DFT results

Task: estimate the r²SCAN-D4//PBE0-D3(BJ) result for the gas-phase reaction B(vinyl)Cl2 → BCl2 + vinyl (remark: not checked against measurements).
Answer: bond dissociation enthalpy at 298 K 451.3 kJ/mol

Q: What does PBEsol + Landauer transport give for the body-centred cubic Mo(110) / O / body-centred cubic Mo(110) stack with O at 21.4 × 10¹⁴ cm⁻² (stack order bottom → top, close-packed rows ∥) (remark: the same calculation in r2SCAN missed its lab check on sharp joins of pure metals; an idealized interface; a lower structure may exist)?
A: The specific resistance is 3.05 fΩ m², the electron reflection coefficient R (mean) is 78.4 % and the Landauer conductance per unit area is 0.2575 ×10¹⁵ S/m².

Task: estimate the r²SCAN with HSE06 band edges result for a Taᵢ center in diamond-cubic Ge (Fd3̄m) (remark: an unsure finite-size correction; a lower state may be missing; spin-orbit coupling matters here, and is left out; less sure for a partly filled d or f shell; a charge may not be stable; this method missed its lab check).
Answer: (2+/+) level relative to the valence band maximum 0.16 eV and (2+/+) level's depth below the conduction band minimum 0.59 eV

Q: What does r²SCAN give for an O atom (bonded to 3 In and 1 Zn; 3.37 Å from the defect) at an O vacancy holding one H (charge +1; as H on metal; the missing O was bonded to 1 In, 1 Ga and 2 Zn; nearest metals Ga at 1.7 Å, Zn at 2.1 Å, In at 2.5 Å, Zn at 2.8 Å and Zn at 3.5 Å) in amorphous In-Ga-Zn oxide (In:Ga:Zn = 4:2:3) (remark: not checked against measurements; a learned potential made the glass; without the cell's charged background, about 0.2 eV higher per unit of positive charge; with the core hole its sign may differ)?
A: The O 1s binding energy shift without final-state effects, relative to the O average in the defect-free film is 0.51 eV and the initial-state O 1s core-level shift (CLS) from the same atom's binding energy in the pristine structure is 0.18 eV.

Task: estimate the ωB97M-V/SMD//B3LYP-D4 with 12 explicit outer waters plus a DLPNO-CCSD(T) correction found without them result for the exchange reaction C₂H₄O₂ + [TeO(OH)₅]⁻ ⇌ H₂O + [TeO(C₂H₃O₂)(OH)₄]⁻ in aq. solution (ligand, in any protonation state: acetate) (remark: not checked against measurements, and ωB97M-V/SMD's mean absolute error on binding constants is 1.8 log units).
Answer: log K at 25 °C -0.3

Task: estimate the a collision-limit estimate on ωB97M(2)//PBE0-D3(BJ) result for the gas-phase reaction As(NHtBu)3 → As(NHtBu)2 + NHtBu (remark: not checked against measurements).
Answer: log10 k∞ (s⁻¹), upper bound, 200 °C -9.2, log10 k∞ (s⁻¹), upper bound, 300 °C -3.8 and log10 k∞ (s⁻¹), upper bound, 400 °C 0.0

Task: estimate the r²SCAN+rVV10 on rescaled rev-vdW-DF2 geometries result for diffusion of subsurface O toward the Pd(111) surface (O coverage 1.7 nm⁻², lowest-energy subsurface site (depth ≤ 2.15 Å) → lowest-energy adsorption site).
Answer: overall barrier height excluding zero-point energy 0.33 eV

Q: What does r²SCAN+rVV10 give for a neutral Ga atom on Ge's site in clean Ge(001)-(2×1) (surface cell area 1.28 nm²)?
A: The mean bond distance from Ga in the top atomic layer to neighbouring host atoms is 2.50 Å, the average Ga–host bond length for Ga in the second atomic layer is 2.46 Å, the mean length of the Ga atom's bonds to the host (in the third atomic layer (between the dimer rows)) is 2.46 Å, the mean length of the Ga atom's bonds to the host (in the third atomic layer (under a dimer row)) is 2.49 Å, the mean length of the Ga atom's bonds to the host (in the fourth atomic layer (between the dimer rows)) is 2.45 Å and the mean length of the Ga atom's bonds to the host (in the fourth atomic layer (under a dimer row)) is 2.43 Å.

Task: estimate the ωB97M-V//ωB97X-D3(BJ) result for the gas-phase dissociative ionization e⁻ + Mo(iPrCp)H2 → MoH2 + iPrCp⁺ (rearranged) + 2 e⁻ (remark: not checked against measurements).
Answer: thermochemical threshold Eth(0 K) 10.56 eV

Q: What does r²SCAN+rVV10 give for Br on Se's site in free-standing monolayer InSe (remark: depends on the cell's size; a lower bound, as the guest's own compounds aren't counted; not checked against measurements)?
A: The In-rich formation energy for charge state q = 0, with bromine supplied from solid Br is -0.10 eV and the Se-rich formation energy for charge state q = 0, with bromine supplied from solid Br is 1.10 eV.

Task: estimate the HSE06 (relaxed in HSE06) result for interstitial O in amorphous In-Zn oxide (In:Zn = 1:1) (at a site where it rests at charge 0 as a peroxide ion, with O bonded to Zn at 2.08 Å, In at 2.18 Å, and O bonded to Zn at 1.96 Å, In at 2.19 Å, Zn at 2.36 Å) (remark: a learned potential made the glass; not checked against measurements, and a related check on crystals missed; one site in one model).
Answer: (0/-) level's depth below the conduction band minimum 0.31 eV, (-/2-) level's depth below the conduction band minimum 1.08 eV, (0/2-) level relative to the valence band maximum 1.47 eV, acceptor ionization energy (0/-) 1.86 eV and (-/2-) level relative to the valence band maximum 1.09 eV

Q: What does r²SCAN-D4//PBE0-D3(BJ) give for the gas-phase reaction [Ga(OH)3]2 → 2 Ga(OH)3 (remark: not checked against measurements)?
A: The reaction enthalpy for dissociation at 298 K is 181.2 kJ/mol.